First-principles data

Mo (#225)
functional: GGA-PBEsol
N(E) within ~0.2 eV of E_F: 1.224 states/eV per atom
Fermi-surface average of v_F: 5.559 10⁵ m/s
energy relative to bcc: 441.4 meV/atom